DFT results

HfCl4 adsorbed on a full inhibitor layer of butanethiol (bound by BuSH → C4H9S* + H*; 4.4 per nm²) on pristine NiSi(010) in the Pnma setting, where b is the smallest lattice parameter (1.13 nm² cell) was studied in optB88-vdW//r2SCAN+rVV10 (remark: not checked against measurements; the slab has a lower form), where its non-dissociative adsorption energy (negative if bound) equals -0.80 eV.